Computed values

We ran N12 on In2PSb (space group R3m) (remark: without LO-TO splitting) and found that its highest optical phonon frequency at Γ is 313 cm-1.